First-principles data

r²SCAN gives Ni12IrGe3 (space group P4/mmm) a Vzz(Ir) of -5.22 ×10²¹ V/m², an EFG asymmetry parameter η at the Ir site of 0.00, an absolute value of the nuclear quadrupole coupling constant of iridium of 103 MHz and a position of the highest-frequency peak in the iridium NQR spectrum of 51.5 MHz. r²SCAN predicts that Y2PtSi2 (yttrium platinum silicide) (space group C2/m, No. 12) has a Vzz(Pt) of 21.8 ×10²¹ V/m² and an EFG asymmetry parameter η at the Pt site of 0.32. r2SCAN+rVV10 gives NbAs (001) (I4_1md) grown on BaSe3 (001) (P-42_1m) an interface dipole of -0.44 eV. r²SCAN gives NbRuRhAu intermetallic (space group Pmmm, No. 47) an absolute value of the nuclear quadrupole coupling constant of gold of 42.3 MHz and a position of the highest-frequency peak in the gold NQR spectrum of 22.6 MHz. r²SCAN predicts that AgCrS2 (silver chromium sulfide) (space group R3m, No. 160) has an upper bound on the polarization switching barrier of 51.2 meV atom⁻¹. r2SCAN+SOC predicts that Zr4CoCu intermetallic (space group P4/mcc, No. 124) has a magnetocrystalline anisotropy constant of -0.023 MJ/m³ and a magnetic anisotropy energy (MAE) of -0.016 meV per magnetic atom. r2SCAN+SOC gives Nb2Mn4Si5 (niobium manganese silicide) (space group Ibam, No. 72) a magnetocrystalline anisotropy constant of 0.093 MJ/m³ and a magnetic anisotropy energy (MAE) of 0.021 meV per magnetic atom. r²SCAN predicts that the 197Au Mössbauer parameters of PdAgAuAl intermetallic (space group P4mm, No. 99) has a ΔEQ(Au) of 0.00 mm/s, a Vzz(Au) of -0.031 ×10²¹ V/m² and an EFG asymmetry parameter η at the Au site of 0.00. G0W0 from PBE gives RuSe2 (space group Pa-3) (on the r2SCAN structure) a calculated smallest valence-to-conduction band separation at the same k-point of 0.88 eV. r2SCAN+U predicts that BaV3O8 (barium vanadium oxide) (space group P2_1/m, No. 11) (T = 300 K) has a phonon thermal conductivity in the a direction inside one 100 nm grain of 1.4 W/m-K and an intragrain lattice thermal conductivity along b for a grain size of 100 nm of 2.2 W/m-K. r2SCAN+SOC gives MoPt6Ga intermetallic (space group P4/mmm, No. 123) a magnetocrystalline anisotropy constant of 0.061 MJ/m³ and a magnetic anisotropy energy (MAE) of 0.046 meV per magnetic atom. r²SCAN predicts that WRuIr2 intermetallic (space group Ama2, No. 40) has an EFG asymmetry parameter η at the W site of 0.19. r2SCAN+SOC predicts that Mn3Fe (space group I4/mmm) has a μ_orb of Fe (spins ∥ c) of 0.032 Bohr magnetons and an iron orbital moment m_orb for S ∥ a of 0.047 Bohr magnetons. r2SCAN+SOC gives CrSn2F6 (chromium tin fluoride) (space group C2/c, No. 15) a chromium orbital moment m_orb for the [−0.84 0 1] spin direction of -0.027 Bohr magnetons. r2SCAN+U shifted to the HSE06 gap gives WO2F (space group C2/c, No. 15) a refractive index at 589 nm of 1.95. r2SCAN with HSE06 band edges predicts that the point defect F_Se in La2OSeF2 (space group R-3m, No. 166) (optimal growth conditions for forming the defect) (remark: further charges may be stable) has a defect formation energy E^f for a mid-gap Fermi level of 0.25 eV. r²SCAN predicts that NdP3O9 (space group C222_1, No. 20) has an RMS atomic displacement (O, a axis, 298 K) of 0.125 Å, an rms vibrational amplitude of O in the b direction at 298 K of 0.121 Å and a square root of the c-axis mean-square displacement (MSD) of O at 298 K of 0.126 Å. r²SCAN gives CaZnO2 (space group Pna21) an RMS atomic displacement (Ca, a axis, 298 K) of 0.098 Å, an rms vibrational amplitude of Ca in the b direction at 298 K of 0.099 Å, a square root of the c-axis mean-square displacement (MSD) of Ca at 298 K of 0.135 Å, an RMS atomic displacement (Zn, a axis, 298 K) of 0.097 Å, an rms vibrational amplitude of Zn in the b direction at 298 K of 0.091 Å and a square root of the c-axis mean-square displacement (MSD) of Zn at 298 K of 0.104 Å. r²SCAN predicts that GaPSeS3 (space group P1, No. 1) has a Ga root mean square displacement (1D RMSD) at 298 K of 0.105 Å, a P root mean square displacement (1D RMSD) at 298 K of 0.095 Å, a Se root mean square displacement (1D RMSD) at 298 K of 0.116 Å and a S root mean square displacement (1D RMSD) at 298 K of 0.115 Å. r²SCAN gives the 189Os Mössbauer parameters of Na2ZrOsO6 (sodium zirconium osmium oxide) (space group Fm-3m, No. 225) a nuclear quadrupole coupling constant of osmium of -0.72 mm/s. r²SCAN predicts that Sr3CaCu2 (space group C2/m) has a Vzz(Ca) of 1.88 ×10²¹ V/m², an EFG asymmetry parameter η at the Ca site of 0.41, an absolute value of the nuclear quadrupole coupling constant of calcium of 1.86 MHz and a position of the highest-frequency peak in the calcium NQR spectrum of 0.391 MHz. r²SCAN gives FePt3Ga intermetallic (space group C2/c, No. 15) an EFG asymmetry parameter η at the Fe site of 0.11. r²SCAN gives the 197Au Mössbauer parameters of PtAu2In6 intermetallic (space group Immm, No. 71) a ΔEQ(Au) of -0.05 mm/s. r²SCAN gives amorphous Zr62Ni21Ta17 (at.%) (remark: a learned potential made the glass) a Young modulus of 62.019 GPa. r2SCAN+rVV10 shifted to the HSE06 gap gives K3NaAg2P2 (potassium sodium silver phosphide) (space group Pm, No. 6) a linear absorption coefficient (direct transitions, 589 nm) of 4.2 per μm. r²SCAN gives Sr2IrSnN (space group P4/mmm) a Vzz(Ir) of -55.5 ×10²¹ V/m² and an EFG asymmetry parameter η at the Ir site of 0.00. r2SCAN+SOC predicts that holes in the valence band of WTe2 (tungsten telluride) (space group P-6m2, No. 187) (remark: The undoped crystal's own electrons and holes change the coefficient by 10 μV/K or more up to 10¹⁹ per cm³ at 900 K, and the second set's often at heavier doping and lower temperature too. Those values hang on the gap, and on giving electrons and holes the same relaxation time. r2SCAN usually makes a gap too narrow. HSE06 gives these bands a gap of 0.97 eV) has a highest power factor normalised by the relaxation time at room temperature of 6.0 ×10¹⁰ W/(m K² s), a highest power factor normalised by the relaxation time at 600 K of 13 ×10¹⁰ W/(m K² s) and a highest power factor normalised by the relaxation time at 900 K of 21 ×10¹⁰ W/(m K² s). GW (G0W0 from HSE06) gives AuAsO3 (space group C2/m) a calculated VBM–CBM gap of 1.26 eV. r2SCAN+SOC predicts that Ni7Pt3 intermetallic (space group Pmm2, No. 25) has a magnetocrystalline anisotropy constant of 1.01 MJ/m³, a magnetic anisotropy energy (MAE) of 0.11 meV per magnetic atom, a magnetocrystalline anisotropy field μ₀H_A of 4.0 T, a hardness parameter κ of 1.78 and a theoretical limit of the magnetic energy product (BH)_max of 80 kJ/m³. HSE06+SOC gives holes in the valence band of half-Heusler VRuSb an absolute Seebeck coefficient S(T = 900 K) at doping level N = 1e+18 cm⁻³ of 407 uV/K. r²SCAN predicts that Ba2La(CO3)3F (space group P2_1/m, No. 11) (T = 300 K) has a % of heat-carrying phonon scattering from 4ph processes of 6 and a percent of lattice heat conduction due to interband phonon tunneling of 20. r²SCAN gives ScAs3O9 (space group Cc, No. 9) a Sc root mean square displacement (1D RMSD) at 0 K of 0.044 Å, an As root mean square displacement (1D RMSD) at 0 K of 0.038 Å and an O root mean square displacement (1D RMSD) at 0 K of 0.064 Å.